Relaxed structures from a DFT study of Mg on In's site at the P core of the 90° Shockley partial in InP (F-43m)

They can include metastable forms and reference structures, such as a clean host or a free molecule. Learned potentials proposed many of the starting structures, and made any amorphous part.

The defect in the dipole's cell (In287MgP288, charge +1, net moment 2 μB), relaxed in r2SCAN:
576
Lattice="20.4103 -20.5032 0.021 22.9027 20.5032 -0.0398 0 0 16.707" pbc="T T T"
P 11.418 -10.679 0.021
P 21.138 -7.268 0.003
P 28.314 -7.255 0.001
In 8.951 -6.4 0.014
In 23.549 -6.402 0
In 30.716 -6.406 0.022
P 37.696 -3.937 0.001
P 8.859 -3.835 0.012
P 23.698 -3.842 -0.004
P 30.812 -3.845 0.006
In 18.928 -2.993 -0.002
P 19.323 -0.453 -0.002
P 3.574 -0.448 0.023
In 8.175 0.439 0.04
P 36.858 2.915 -0.022
P 22.063 2.98 -0.01
P 15.005 3.105 -0.011
In 17.387 3.904 -0.004
In 24.487 3.855 -0.015
P 17.442 6.443 0.005
P 24.597 6.411 -0.007
P 31.878 6.363 0.041
In 34.304 7.234 -0.012
In 19.837 7.28 -0.005
In 27.021 7.252 -0.003
P 12.651 9.804 -0.013
P 19.843 9.828 0.003
P 27.052 9.817 -0.008
In 15.048 10.639 0.032
In 22.239 10.688 -0.011
In 29.471 10.667 0.005
P 22.184 13.245 -0.016
P 29.439 13.235 -0.018
In 17.395 14.028 -0.004
In 24.587 14.095 -0.024
In 19.635 17.492 -0.033
In 31.885 3.778 0.071
P 15.008 13.179 0.086
In 14.548 0.596 0.199
In 33.219 -3.023 0.293
P 33.979 -0.571 0.914
In 12.046 0.633 1.437
P 36.042 -0.646 1.76
P 12.747 -3.721 1.945
In 12.671 -6.314 2.037
P 30.058 -0.492 2
In 25.386 0.439 1.983
In 40.852 0.439 2.025
P 11.434 3.063 2.007
In 6.749 3.9 2.031
In 13.8 3.968 2.045
In 9.062 7.303 2.035
In 23.226 17.505 2.045
P 22.864 20.055 2.029
P 17.622 -17.515 2.08
In 20.027 -16.655 2.086
P 19.912 -14.101 2.088
P 27.087 -14.063 2.074
In 15.021 -13.282 2.094
In 22.313 -13.242 2.086
P 15.035 -10.696 2.092
P 22.287 -10.687 2.086
P 29.45 -10.668 2.079
In 31.862 -9.884 2.089
In 10.215 -9.788 2.113
In 17.46 -9.834 2.093
In 24.684 -9.821 2.087
P 31.85 -7.352 2.092
P 17.516 -7.264 2.098
P 24.725 -7.268 2.086
P 10.233 -7.195 2.1
In 19.945 -6.412 2.092
In 27.125 -6.415 2.083
P 20.097 -3.851 2.096
P 27.235 -3.861 2.073
P 5.218 -3.834 2.099
In 36.524 -3.152 2.114
In 7.64 -2.964 2.132
In 22.526 -2.975 2.079
In 29.635 -3.029 2.083
In 15.279 -2.947 2.064
P 15.853 -0.447 2.143
P 22.935 -0.434 2.055
In 4.757 0.432 2.113
In 18.245 0.424 2.121
P 4.396 2.975 2.07
P 18.497 2.977 2.087
P 25.705 2.986 2.06
In 35.53 3.692 2.071
In 20.898 3.847 2.084
In 28.168 3.812 2.063
P 35.505 6.3 2.064
P 21.002 6.403 2.086
P 28.24 6.383 2.08
P 13.845 6.492 2.084
In 30.675 7.228 2.131
In 16.256 7.274 2.095
In 23.405 7.271 2.082
P 16.248 9.813 2.116
P 23.434 9.831 2.081
P 30.703 9.813 2.096
In 18.642 10.663 2.094
In 25.845 10.684 2.079
P 18.589 13.211 2.095
P 25.809 13.248 2.069
In 20.972 14.084 2.075
In 28.222 14.103 2.073
P 20.843 16.639 2.055
In 34.233 -6.53 2.222
P 7.222 -0.413 2.221
P 33.02 2.876 2.238
P 34.171 -4.001 2.408
In 32.383 0.382 2.652
P 12.186 -0.405 3.854
In 28.832 0.424 4.028
In 37.088 0.409 3.983
In 11.605 -2.912 4.094
P 26.439 -0.441 4.128
P 39.581 -0.442 4.053
In 1.133 0.43 4.145
P 14.909 2.981 4.123
P 36.849 2.957 4.144
P 7.915 3.123 4.147
In 39.283 3.827 4.124
In 10.303 3.973 4.1
P 10.261 6.499 4.123
P 24.44 16.64 4.138
In 19.643 17.522 4.133
P 21.229 -17.523 4.175
In 23.617 -16.654 4.177
P 16.274 -14.113 4.177
P 23.505 -14.105 4.176
In 18.691 -13.255 4.176
In 25.893 -13.242 4.173
P 11.421 -10.695 4.193
P 18.676 -10.693 4.176
P 25.856 -10.696 4.175
In 28.25 -9.858 4.17
In 13.832 -9.785 4.171
In 21.088 -9.836 4.175
P 21.141 -7.277 4.175
P 28.252 -7.322 4.174
P 13.861 -7.194 4.153
In 30.666 -6.581 4.185
In 16.313 -6.379 4.184
In 23.548 -6.407 4.172
In 9.024 -6.284 4.19
P 30.643 -4.062 4.163
P 23.689 -3.852 4.166
P 37.714 -3.915 4.214
P 16.429 -3.812 4.193
P 9.053 -3.669 4.188
In 3.937 -3.008 4.178
In 18.901 -2.977 4.18
In 26.097 -2.987 4.158
P 3.548 -0.461 4.161
P 19.341 -0.442 4.236
In 14.644 0.423 4.202
In 21.781 0.429 4.173
P 29.353 2.944 4.181
P 22.081 2.979 4.165
In 17.314 3.833 4.166
In 24.504 3.847 4.151
P 31.877 6.342 4.241
P 17.405 6.388 4.183
P 24.612 6.411 4.163
In 19.806 7.246 4.173
In 34.309 7.215 4.158
In 12.662 7.308 4.171
In 27.034 7.266 4.163
P 12.644 9.839 4.175
P 19.828 9.8 4.178
P 27.076 9.838 4.163
In 15.057 10.622 4.213
In 22.224 10.67 4.17
In 29.498 10.712 4.174
P 22.175 13.228 4.162
P 29.502 13.297 4.156
In 17.4 14.038 4.192
In 24.574 14.082 4.155
In 8.261 0.618 4.318
In 31.854 3.757 4.323
P 15.03 13.155 4.267
In 32.934 -3.121 4.486
P 32.249 -0.638 5.138
In 10.962 0.63 5.798
P 30.166 -0.633 5.948
P 36.13 -0.505 6.139
In 40.82 0.428 6.143
In 29.588 -3.127 6.241
In 25.347 0.453 6.244
P 4.392 2.985 6.245
P 11.427 3.087 6.194
In 20.89 3.834 6.248
In 28.128 3.845 6.243
In 13.847 3.881 6.234
P 13.835 6.427 6.244
In 9.065 7.298 6.222
In 23.404 7.259 6.25
In 25.844 10.672 6.25
P 25.804 13.236 6.24
In 20.974 14.088 6.248
In 28.216 14.089 6.237
P 20.839 16.646 6.226
In 23.223 17.514 6.224
P 22.859 20.065 6.186
P 17.602 -17.522 6.259
In 20.015 -16.665 6.263
P 19.901 -14.108 6.268
P 27.088 -14.062 6.27
In 22.305 -13.251 6.267
In 15.067 -13.235 6.267
P 15.051 -10.663 6.257
P 22.278 -10.695 6.267
P 29.452 -10.668 6.26
In 31.857 -9.862 6.289
In 10.217 -9.794 6.28
In 17.477 -9.824 6.263
In 24.675 -9.831 6.262
P 17.529 -7.262 6.258
P 24.709 -7.28 6.264
P 31.847 -7.329 6.299
P 10.231 -7.2 6.277
In 19.954 -6.411 6.262
In 27.111 -6.446 6.266
In 12.668 -6.321 6.262
P 5.209 -3.852 6.257
P 20.103 -3.855 6.258
P 27.192 -3.896 6.261
P 12.735 -3.725 6.262
In 36.509 -3.051 6.279
In 7.627 -2.976 6.255
In 22.53 -2.983 6.257
In 15.245 -2.924 6.298
P 7.063 -0.455 6.296
P 22.933 -0.443 6.264
In 4.659 0.437 6.253
In 18.097 0.429 6.303
P 18.477 2.971 6.256
P 25.683 2.997 6.252
In 35.64 3.827 6.276
In 6.754 3.901 6.265
P 20.998 6.393 6.258
P 28.229 6.407 6.26
P 35.556 6.391 6.252
In 30.664 7.249 6.305
In 16.238 7.254 6.273
P 16.243 9.797 6.3
P 23.433 9.82 6.254
P 30.699 9.827 6.268
In 18.64 10.645 6.267
P 18.597 13.193 6.27
In 34.242 -6.522 6.37
P 15.617 -0.38 6.406
P 33.218 2.931 6.429
P 34.191 -3.983 6.489
In 33.846 0.454 6.832
P 10.534 -0.47 8.067
In 29.124 0.431 8.19
In 37.359 0.393 8.18
In 25.894 -13.203 8.349
In 28.277 -9.81 8.348
P 13.89 -7.234 8.331
P 16.476 -3.847 8.346
P 23.694 -3.843 8.35
In 11.28 -2.951 8.263
In 26.103 -2.961 8.344
P 39.754 -0.459 8.276
P 26.63 -0.434 8.258
In 1.129 0.425 8.333
In 21.742 0.433 8.332
P 36.877 2.927 8.349
P 7.938 2.995 8.326
P 22.061 2.98 8.343
P 29.388 2.973 8.308
P 15.006 3.104 8.343
In 39.287 3.842 8.324
In 10.282 3.943 8.296
In 24.484 3.856 8.339
P 24.594 6.412 8.345
P 10.255 6.472 8.306
In 34.307 7.229 8.349
In 12.663 7.272 8.331
In 19.838 7.278 8.349
P 12.651 9.804 8.34
P 27.05 9.818 8.344
In 22.24 10.687 8.343
P 22.186 13.244 8.337
P 29.438 13.237 8.334
In 24.588 14.095 8.329
P 24.461 16.654 8.31
In 19.639 17.489 8.322
P 21.227 -17.526 8.351
In 23.615 -16.657 8.356
P 16.277 -14.099 8.361
P 23.514 -14.102 8.354
In 18.694 -13.245 8.359
P 11.418 -10.685 8.374
P 18.674 -10.683 8.357
P 25.877 -10.658 8.351
In 13.84 -9.812 8.353
In 21.087 -9.828 8.355
P 21.137 -7.268 8.356
P 28.306 -7.261 8.355
In 8.951 -6.4 8.367
In 16.332 -6.406 8.351
In 23.548 -6.402 8.354
In 30.708 -6.422 8.378
P 30.786 -3.861 8.365
P 37.695 -3.931 8.357
P 8.859 -3.835 8.365
In 3.965 -2.996 8.352
In 18.927 -2.993 8.352
P 19.322 -0.454 8.352
P 3.575 -0.447 8.376
In 8.174 0.439 8.395
In 17.387 3.904 8.351
P 31.881 6.348 8.389
P 17.442 6.443 8.36
In 27.017 7.254 8.35
P 19.844 9.826 8.357
In 15.048 10.638 8.388
In 29.469 10.669 8.356
P 15.007 13.181 8.446
In 17.395 14.027 8.352
In 31.872 3.764 8.472
In 33.192 -3.08 8.65
In 14.549 0.596 8.552
P 33.935 -0.611 9.267
In 12.048 0.632 9.789
P 36.009 -0.628 10.11
P 12.746 -3.72 10.298
P 30.049 -0.497 10.35
In 25.377 0.441 10.343
P 17.627 -17.513 10.442
In 20.031 -16.653 10.443
P 19.913 -14.1 10.443
P 27.087 -14.063 10.428
In 22.313 -13.242 10.441
P 15.034 -10.696 10.446
P 22.286 -10.687 10.44
P 29.45 -10.668 10.433
In 31.862 -9.886 10.443
In 17.46 -9.834 10.448
In 24.684 -9.821 10.441
P 31.848 -7.355 10.448
P 24.723 -7.269 10.44
In 19.944 -6.412 10.446
In 27.123 -6.417 10.439
In 12.67 -6.313 10.39
P 27.23 -3.863 10.429
In 22.524 -2.976 10.435
In 15.279 -2.947 10.417
P 22.929 -0.434 10.41
In 40.862 0.442 10.384
P 4.396 2.975 10.423
P 18.497 2.976 10.441
P 25.703 2.987 10.413
P 11.433 3.062 10.36
In 35.534 3.691 10.444
In 20.898 3.847 10.438
In 28.165 3.816 10.426
In 6.749 3.9 10.385
In 13.798 3.967 10.398
P 35.506 6.299 10.425
P 21.002 6.402 10.44
P 28.239 6.386 10.43
P 13.845 6.491 10.437
In 9.061 7.303 10.389
In 16.255 7.275 10.449
In 23.406 7.271 10.437
P 23.435 9.83 10.435
P 30.702 9.817 10.443
In 18.642 10.662 10.446
In 25.846 10.684 10.433
P 18.59 13.21 10.447
P 25.809 13.248 10.422
In 20.974 14.082 10.428
In 28.223 14.103 10.426
P 20.846 16.637 10.409
In 23.229 17.505 10.398
P 22.87 20.055 10.381
In 15.022 -13.281 10.452
In 10.215 -9.786 10.466
P 17.516 -7.264 10.452
P 10.233 -7.194 10.452
P 20.095 -3.851 10.45
P 5.219 -3.834 10.453
In 36.512 -3.14 10.462
In 7.64 -2.964 10.486
In 29.629 -3.033 10.454
P 15.852 -0.447 10.496
In 4.758 0.432 10.467
In 18.244 0.424 10.476
In 30.673 7.233 10.477
P 16.248 9.814 10.471
In 34.229 -6.524 10.582
P 7.222 -0.413 10.575
P 33.024 2.873 10.61
P 34.162 -3.993 10.777
In 32.356 0.391 11.047
P 12.184 -0.404 12.208
In 11.605 -2.911 12.448
P 39.586 -0.443 12.399
In 28.83 0.428 12.384
In 37.085 0.395 12.4
P 21.23 -17.524 12.532
In 23.618 -16.654 12.532
P 16.274 -14.115 12.532
P 23.505 -14.105 12.531
In 18.689 -13.256 12.53
In 25.893 -13.242 12.527
P 11.421 -10.69 12.546
P 18.676 -10.694 12.53
P 25.856 -10.697 12.528
In 28.249 -9.858 12.524
In 13.832 -9.782 12.526
In 21.088 -9.836 12.529
P 21.141 -7.277 12.529
P 28.252 -7.323 12.529
P 13.862 -7.191 12.506
In 30.666 -6.58 12.542
In 16.313 -6.378 12.538
In 23.547 -6.407 12.527
In 9.024 -6.283 12.543
P 30.655 -4.066 12.519
P 23.688 -3.852 12.521
P 16.43 -3.812 12.547
P 9.053 -3.668 12.542
In 3.938 -3.009 12.532
In 18.901 -2.977 12.534
In 26.097 -2.986 12.516
P 3.55 -0.461 12.515
P 26.437 -0.44 12.48
In 1.136 0.43 12.5
In 21.781 0.43 12.531
P 29.36 2.948 12.53
P 36.843 2.95 12.514
P 14.908 2.981 12.476
P 22.081 2.979 12.519
P 7.915 3.122 12.501
In 17.313 3.833 12.519
In 24.504 3.847 12.507
In 39.272 3.823 12.484
In 10.302 3.974 12.453
P 17.406 6.388 12.536
P 24.613 6.411 12.517
P 10.261 6.5 12.477
In 19.806 7.246 12.527
In 34.305 7.221 12.518
In 12.662 7.309 12.525
In 27.036 7.267 12.518
P 12.644 9.839 12.53
P 19.829 9.8 12.531
P 27.077 9.839 12.516
In 22.224 10.67 12.523
In 29.498 10.712 12.526
P 22.175 13.228 12.516
P 29.503 13.298 12.508
In 17.398 14.043 12.54
In 24.575 14.082 12.509
P 24.441 16.64 12.492
In 19.641 17.522 12.484
P 37.713 -3.913 12.555
P 19.341 -0.442 12.591
In 14.641 0.423 12.555
P 31.871 6.361 12.583
In 15.055 10.628 12.567
P 15.028 13.16 12.623
In 8.261 0.617 12.672
In 31.866 3.782 12.707
In 32.927 -3.07 12.855
P 32.289 -0.605 13.505
In 10.96 0.629 14.152
P 30.185 -0.635 14.277
P 36.065 -0.533 14.491
In 40.818 0.423 14.497
P 11.426 3.087 14.547
P 22.86 20.064 14.539
P 17.6 -17.526 14.613
In 20.01 -16.666 14.618
P 19.901 -14.109 14.622
P 27.088 -14.062 14.624
In 22.304 -13.251 14.621
In 15.06 -13.238 14.62
P 15.051 -10.664 14.61
P 22.278 -10.695 14.621
P 29.452 -10.667 14.614
In 31.857 -9.86 14.643
In 10.217 -9.79 14.634
In 17.476 -9.825 14.617
In 24.676 -9.83 14.616
P 17.529 -7.262 14.612
P 24.712 -7.279 14.618
P 10.231 -7.197 14.63
In 19.954 -6.412 14.616
In 27.114 -6.443 14.62
In 12.668 -6.319 14.616
P 5.209 -3.853 14.611
P 20.104 -3.855 14.612
P 27.199 -3.894 14.615
P 12.736 -3.723 14.615
In 29.597 -3.12 14.591
In 7.627 -2.976 14.609
In 22.531 -2.983 14.612
In 36.523 -3.031 14.625
P 7.063 -0.455 14.65
P 22.937 -0.443 14.619
In 4.659 0.437 14.608
In 25.354 0.452 14.603
P 4.394 2.985 14.599
P 18.477 2.971 14.609
P 25.685 2.996 14.606
In 20.89 3.835 14.602
In 28.133 3.841 14.594
In 35.57 3.814 14.628
In 6.755 3.901 14.62
In 13.846 3.881 14.587
P 13.834 6.426 14.598
P 20.999 6.394 14.612
P 28.232 6.405 14.614
P 35.552 6.388 14.604
In 9.065 7.299 14.576
In 16.237 7.255 14.626
In 23.405 7.259 14.604
P 23.434 9.82 14.608
P 30.698 9.832 14.622
In 18.639 10.647 14.619
In 25.846 10.671 14.604
P 18.595 13.194 14.62
P 25.804 13.235 14.595
In 20.972 14.089 14.601
In 28.217 14.088 14.591
P 20.837 16.646 14.578
In 23.221 17.513 14.577
P 31.849 -7.328 14.653
In 34.238 -6.502 14.724
In 15.246 -2.923 14.652
In 18.096 0.429 14.657
In 30.666 7.254 14.658
P 16.243 9.797 14.652
P 34.199 -3.971 14.841
P 15.615 -0.378 14.76
P 33.172 2.904 14.756
Mg 33.84 0.475 15.2
P 10.535 -0.471 16.422
In 29.157 0.428 16.517
In 37.333 0.37 16.489
In 11.281 -2.951 16.617
P 39.745 -0.459 16.627
P 26.648 -0.433 16.612
In 10.283 3.944 16.649
P 21.227 -17.527 16.704
In 23.615 -16.657 16.709
P 16.274 -14.105 16.711
P 23.515 -14.101 16.707
In 18.689 -13.249 16.712
In 25.894 -13.201 16.703
P 18.673 -10.685 16.71
P 25.88 -10.655 16.704
In 13.84 -9.81 16.705
In 21.086 -9.829 16.709
In 28.28 -9.804 16.701
P 13.891 -7.232 16.684
In 16.333 -6.405 16.704
P 16.477 -3.846 16.699
In 3.964 -2.997 16.706
In 26.108 -2.957 16.694
In 1.126 0.423 16.688
In 21.744 0.433 16.686
P 7.939 2.995 16.68
P 29.395 2.974 16.66
In 39.265 3.833 16.671
P 10.255 6.473 16.659
In 12.663 7.272 16.685
P 24.459 16.655 16.664
